First-principles data

- TaNbC2 in R-3m, (010) surface, 9.4 Å film: PBE electron work function 4.0 eV
- Sn3TiS4Te3Se in Cm: LDA DOS within ~0.4 eV of E_F 0.345 states/eV per atom, energy relative to the composition-weighted average of TiSn3S4Te4 and TiSn3S4Se4 in their R3m forms -7.300 meV per atom
- In2SeS in R3m, two-dimensional (2D) nanosheet, 2-layer stack: HSE06@PBE (remark: doubtful) ionization potential (IP) 6.5 eV
- Sb4Se3Te3 in Cm, two-dimensional (2D) nanosheet, 2-layer stack: HSE06@PBE computed E_g 0.6 eV [measured: bulk Sb2Se1.5Te1.5 (alloy): optical gap 0.09 eV (optical properties)]
- CrMo3N4 in P-3m1, neutral chromium vacancy defect (Vac_Cr), 32-atom cell, chemical potentials of the pure elements: r2SCAN (remark: doubtful: it includes the strain energy of another functional's geometry) defect formation energy -1.9 eV
- Bi5SbSe3Te3 in P3m1, substitutional cobalt on the bismuth site (Co_Bi) (site 1 of 5), 6.67% Co doping: HSEsol (remark: doubtful: the step to a band edge, which was taken from another method's bands, may not hold here) computed energy gap between occupied and unoccupied states 0.054 eV
- Ag3Hg in Pm-3m, (111) surface plane, film thickness 9.4 Å: SevenNet-0 (machine-learned potential) surface energy 0.5 J m-2
- In2Al3Sb5 in Cm, neutral In vacancy (site 1 of 2), 30-atom cell: r2SCAN+D4 (remark: doubtful: the moment doesn't fit the electron count, so bands are partly filled on this k-mesh) total magnetic moment per cell 0.778 μB, highest spin moment of any atom 0.132 μB
- Ga2AlB3N6 in Cm, (010) surface plane, film thickness 4.3 Å: HSE03 E_vac − E_CBM 3.9 eV
- Ni4Pd2PtFe in Pmm2, neutral nickel vacancy defect (Vac_Ni) (site 2 of 4), in-plane biaxial strain of -0.5%, (010)-oriented ({100} in the tetragonal setting), supercell size 32 atoms, elemental reference states: PET-OMat-S (machine-learned potential) defect formation energy 1.2 eV
- norsethite MgBaC2O6 in R-3m, (11-20) surface plane, film thickness 5.1 Å: PBE+D3(BJ) (remark: doubtful: it includes the strain energy of another functional's geometry) surface energy 0.9 J m-2
- AlSc2N3 in C2/m, (001) surface plane, film thickness 17.7 Å: PBE E_vac − E_CBM 2.9 eV